HSE06 hybrid DFT predicts that ordered Sn$_{0.25}$Si$_{0.25}$Ge$_{0.5}$ [P3m1] (remark: doubtful) has a mean density of states in a window of roughly ±0.4 eV centred on E$_F$ of 0.143 states/eV per atom.

B3PW91 predicts that Sr$_3$In$_2$P$_4$ (strontium indium phosphide) [Pnnm] has a calculated widest gap in the density of states around E$_F$ of 1.751 eV and a calculated HOMO-LUMO energy gap ΔE$_{HL}$ of 1.751 eV.

r2SCAN meta-GGA predicts that neutral $\mathrm{Hf_{Co}}$ (13-fold site) in Hf$_2$Co$_6$B (hafnium cobalt boride) [P4/mmm] (36-atom cell) has a mean density of states in a window of roughly ±0.4 eV centred on E$_F$ of 0.517 states/eV per atom, a spin polarization near the Fermi level of -34.61 %, a total spin magnetic moment of the cell of 10.72 μ_B and a maximum local spin moment of 1.221 μ_B.

HSE06 hybrid DFT gives neutral $\mathrm{V_{W}}$ (site 1 of 3) in TaNb$_2$W$_3$C$_3$ (tantalum niobium tungsten carbide) [P3m1] (36-atom cell) a mean density of states in a window of roughly ±0.4 eV centred on E$_F$ of 0.299 states/eV per atom.

DFT (PBEsol) gives a (0 1 0) slab of WTiO$_4$ (tungsten titanium oxide) [P2$_1$2$_1$2] (9.9 Å film) an E$_{vac}$ − E$_{CBM}$ of 4.72 eV.

AM05 predicts that $\mathrm{Na_{Ca}}$ in SrCaPb intermetallic [Pnma] (12.5% Na) has a calculated HOMO-LUMO energy gap ΔE$_{HL}$ of 0.000 eV.

In the lab, bulk Mg2Si (fluorite, Fm-3m) shows a smallest direct gap of 2.1 eV (Γ15 to Γ1 transition, from optical spectra). HSE06 hybrid DFT predicts that a (0 1 0) slab of anticotunnite Mg$_2$Si (8.3 Å film) (remark: doubtful) has a calculated direct gap E$_g$,dir of 0.307 eV.

HSE06+D3 predicts that ordered SiS$_{1.5}$Se$_{0.5}$ [Cm] has a calculated widest gap in the density of states around E$_F$ of 3.788 eV and a calculated HOMO-LUMO energy gap ΔE$_{HL}$ of 3.788 eV.

BEEF-vdW predicts that the (100) surface of RaBe2P2 [I4/mmm] (7.5 Å film) has an ionization potential of 4.32 eV.

HISS predicts that a (1 1 0) slab of Hf$_5$VRu$_4$ intermetallic [P4/mmm] (4.5 Å film) (remark: not the ground state; doubtful) has a calculated electronic band gap of 0.00 eV.

r2SCAN meta-GGA gives a (0 0 1) slab of Nb$_2$WMo$_8$ intermetallic [C2/m] (6.8 Å film) an E$_{vac}$ − E$_F$ of 3.63 eV.

r2SCAN meta-GGA gives neutral $\mathrm{V_{S}}$ (next to 3 Cr and 1 Ni) in Cr$_4$NiGaS$_8$ (chromium nickel gallium sulfide) [I$\bar{4}$m2] (28-atom cell) (remark: doubtful: the cells may be in different spin or electronic states, so their differences needn't come from the stated change) a mean density of states in a window of roughly ±0.4 eV centred on E$_F$ of 0.236 states/eV per atom and a spin polarization near the Fermi level of 84.54 %.

PET-MAD-S 1.6 (machine-learned potential) predicts that a (0 0 1) slab of TiVGe (titanium vanadium germanide) [Pnma] (4.0 Å film) has a surface energy of 2.48 J m-2.

r²SCAN+D3(BJ)-ATM gives $\mathrm{Bi_{Te}}$ (site 1 of 6) in Sc$_2$Te$_3$ (scandium telluride) [P$\bar{1}$] (1 in 24) a calculated widest gap in the density of states around E$_F$ of 0.270 eV and a calculated HOMO-LUMO energy gap ΔE$_{HL}$ of 0.000 eV.

r²SCAN+D3(BJ)-ATM predicts that a (10$\bar{1}$0) slab of Ba$_7$Sr$_4$Ca intermetallic [P$\bar{3}$m1] (5.8 Å film) (remark: doubtful: it includes the strain energy of another functional's geometry) has a surface energy of 0.45 J m-2.

GAM gives Sc3Ti2N4 [C2/m] a mean density of states in a window of roughly ±0.4 eV centred on E$_F$ of 0.396 states/eV per atom.

r²SCAN+SOC predicts that $\mathrm{Bi_{As}}$ in BaRh$_2$GaAs (barium rhodium gallium arsenide) [I4mm] (1 in 5) has a substitution energy of 1.54 eV.

HSE06 hybrid DFT gives neutral $\mathrm{V_{S}}$ in tavorite LiNiSO$_4$F (32-atom cell) an average outward displacement of the defect's nearest neighbors of -0.220 Å and a largest host-atom relaxation distance of 1.618 Å.

DFT (PBEsol) predicts that a neutral Zn vacancy (next to 12 Zn) in AgZn4 [I4/mmm] (25-atom cell, Ag-rich) (remark: doubtful) has an E$_{form}$ of 0.44 eV.

HSE06 hybrid DFT gives Ba2H2O2ClI [P3m1] a calculated widest gap in the density of states around E$_F$ of 4.707 eV and a calculated HOMO-LUMO energy gap ΔE$_{HL}$ of 4.707 eV.

optB86b-vdW gives $\mathrm{As_{Si}}$ (site 3 of 4) in Ge$_5$Si$_2$ [Cm] (1 in 12) (remark: doubtful: it includes the strain energy of another functional's geometry) a substitution energy of 0.60 eV.

DFT (PBEsol) predicts that $\mathrm{Cl_{N}}$ in cubic Cu$_3$N (1 in 8) has a calculated HOMO-LUMO energy gap ΔE$_{HL}$ of 0.059 eV.

MACE-MPA-0 (machine-learned potential) gives neutral $\mathrm{Vac_{Sb}}$ (next to 10 Ti) in Ti$_{10}$VSb$_5$ (titanium vanadium antimonide) [C2] (32-atom cell, from the pure elements) an E$_{form}$ of 3.57 eV.

OFR2 gives Mg substituting for Sc in ScCu5 [F-43m] (12.5% Mg) a mean density of states in a window of roughly ±0.4 eV centred on E$_F$ of 0.523 states/eV per atom.

DFT-LDA gives a (1 1 0) slab of Co$_2$AlSi (cobalt aluminum silicide) [P4/mmm] (15.2 Å film) a mean density of states in a window of roughly ±0.2 eV centred on E$_F$ of 0.568 states/eV per atom.

rev-vdW-DF2 gives Se$_2$O [C2] (remark: doubtful) a cell parameter a of 6.512 Å, a b-axis length of 3.988 Å, a nearest-neighbor distance averaged over all atoms of 1.918 Å and a mean interatomic distance between oxygen and its 2 nearest neighbouring atoms of 1.918 Å.

AM05 gives $\mathrm{In_{Ni}}$ in wolframite NiWO$_4$ (1 in 4) (remark: not the ground state; doubtful: it includes the strain energy of another functional's geometry) a substitution energy of -1.49 eV.

rVV10 gives $\mathrm{In_{Si}}$ in Ni$_7$Si (nickel silicide) [Fm$\bar{3}$m] (1 in 4) (remark: doubtful: the average over energy may be far from the value at the Fermi level itself, and can even change the other way) a spin polarization near the Fermi level of -40.23 %.

r2SCAN meta-GGA predicts that MgPt$_2$Si$_2$ (magnesium platinum silicide) [C2/m] has a cell parameter a of 5.489 Å, a b-axis length of 6.850 Å and a lattice constant c of 4.811 Å.

HSE06 hybrid DFT gives a (11$\bar{2}$0) slab of Al$_2$BP$_2$As [P3m1] (3.7 Å film) a calculated electronic band gap of 2.39 eV.

HSE06 hybrid DFT gives Mg$_5$In$_2$Ga intermetallic [C2/m] a mean density of states in a window of roughly ±0.4 eV centred on E$_F$ of 0.320 states/eV per atom.

HLE17 predicts that Y2ScAs2 [P4/mbm] has a mean density of states in a window of roughly ±0.4 eV centred on E$_F$ of 0.841 states/eV per atom.